First-principles data

Compound	Symmetry	System	Theory	Result
TiNb₅N₆	Cmmm	-	BLYP	calculated band gap Eg 0.00 eV
CoNi₃Si₈	Cmmm	ε_biax = +0.5% in the (001) plane	WC	volume 13.0 Å^3/atom